Computed values

| Compound | Space group | Functional | Volume per atom [Å³ per atom] |
|---|---|---|---|
| ordered Ba0.5Sr0.5Cd | Fm-3m, cubic | PBE | 36.3 |